Computed values

otherwise unpassivated Si(001)-(2×1), reaction AsH* → As* + H* (decomposition of an adsorbed fragment; the group's H moves to a surface Si atom that is three or more bonds from its site) bridging neighbouring atoms of two dimers in one row (Si and Si), surface supercell of 2.36 nm² by r2SCAN+rVV10 (remark: this method missed its lab check on barriers; the path was followed in a higher electronic state; the reference surface relaxed to a lower form) → activation energy 1.49 eV, activation energy for the back reaction 2.30 eV
MoOI2* → MoOI* + I* on Mo(110) by harmonic transition-state theory on rev-vdW-DF2 (remark: this method missed its lab check on barriers) → log10(k1/s⁻¹), forward step, T = 200 °C 11.9, log10(k1/s⁻¹), forward step, T = 300 °C 12.0, log10(k1/s⁻¹), forward step, T = 400 °C 12.0, 300 °C reverse rate constant per site at unit coverages, log10(k/s⁻¹) 7.8
rock-salt vanadium nitride by optB88-vdW//rev-vdW-DF2 (remark: not checked against measurements; has imaginary modes) → formation energy per atom -1.16 eV per atom; vs expt.: formation enthalpy = -218 kJ/mol (face centred cubic)
aqueous cleavage of the Hf-O bond of Hf(OH)3-OY(OH)2(H2O) (a cluster model of doped or mixed HfO2) by HF, 3 extra explicit H2O, [etchant] = 1 M, incoming ligand coordinates to the metal first by LC-ωPBE-D3(BJ)/SMD//B3LYP-D4 (remark: this method missed its lab check; the metal has fewer neighbors than in many solids, so may react far more easily than its film; the metal may hold too few waters; ωB97M-V's barriers on metals are below measured ones; forms with a further bridge, which can be much lower, were left out) → largest free energy barrier at 25 °C measured from the reactants or any preceding minimum 62.9 kJ mol⁻¹, log10 of the Eyring rate constant per bond (s⁻¹) at 25 °C and 1 M etchant 1.8
monoclinic ZrO2 (P21/c), interstitial O next to interstitial O, in its lowest form at each charge by DFT-HSE06 (remark: not checked against measurements) → (2+/1+) CTL above the VBM 1.24 eV, d(ET − EV)/dp, +2/+1 level 0 meV/GPa, d(EC − ET)/dp, +2/+1 level -4 meV/GPa
gaseous WO2(OiPr)2, name: diisopropoxodioxotungsten by ωB97M-V//ωB97X-D3(BJ) → W 5d character of the added electron's orbital in the geometry-optimised anion 64 %, O 2p character of the added electron's orbital in the geometry-optimised anion 18 %, W 6s character of the added electron's orbital in the geometry-optimised anion 10 %, proportion of the additional electron's orbital in the relaxed negative ion not described by the free atoms' occupied shells 4 %, RMS radius of the excess-electron orbital in the relaxed anion 1.6 Å
a free-standing (010) film of 6 cation layers cut from monoclinic (P21/c) HfO2, with 2 HF taken up on each face per 26 Å² cell by r2SCAN on r2SCAN+rVV10 geometries (remark: not checked against measurements; sensitive to the arrangement of H) → absolute difference in E_vac between the top and bottom surfaces 0.00 eV
a free-standing (110) film of 4 cation layers cut from α-PbO2-type (Pbcn) SnO2, indexed on a 4.7 × 5.7 × 5.2 Å cell, bare by one-shot HSE06 on r2SCAN+rVV10 orbitals and geometries (remark: not checked against measurements; the k-mesh can miss a band edge) → ionisation potential averaged over the two faces 8.33 eV
non-crystalline Ga-Zn oxide of metal composition Ga:Zn = 1:5, Ga atom (bonded to 4 O; 3.76 Å from the defect) at an O vacancy (charge 0; the missing O was bonded to 1 Ga and 2 Zn; nearest metals Ga at 1.6 Å, Zn at 1.7 Å, Zn at 2.4 Å, Zn at 2.8 Å and Zn at 2.8 Å) by DFT-r2SCAN (remark: not checked against measurements; a learned potential made the glass; with the core hole its sign may differ) → Ga 1s XPS binding energy shift (initial-state approximation) referenced to the mean of all Ga sites in the defect-free film -0.29 eV, Ga 1s binding energy shift without final-state effects, relative to the same atom in the absence of the defect 0.14 eV
HfO2/SiO2 gate stack on Si(001), O atom (bonded to 2 Si at 1.63 to 1.64 Å with an angle of 136°; 2.5 Å from the defect's centre; 0.6 Å into the amorphous SiO2 from the Si/SiO2 interface at the channel's upper face) at interstitial H (charge +1; 1.3 Å into the amorphous SiO2 from the Si/SiO2 interface at the channel's upper face) in a stack by HSE06 ΔSCF (remark: atoms' shifts narrowly missed their lab check; one small model of the interface; not converged with the cell's size) → O 1s CLS vs. the average BE in the interior of the defect-free a-SiO2 layer atop the channel -0.30 eV
HF adsorbed on amorphous Si3N4 (NH2: 4.3 nm⁻², NH: 4.3 nm⁻²), adsorbed without dissociation, 0.86/nm² by ωB97M-V//r2SCAN+rVV10 (remark: not checked against measurements; one small patch, and a learned potential made the glass; the surface is metastable, as it has a lower form) → adsorbate binding energy Eb (more negative = stronger binding) -0.89 eV
gas-phase electron-impact dissociative ionization e + NiO2 → NiO⁺ + O + 2e by PBE0-D3(BJ)//ωB97X-D3(BJ) (remark: not checked against measurements; a ground state's spin is unsure) → thermochemical reaction threshold ΔE(0 K) 12.16 eV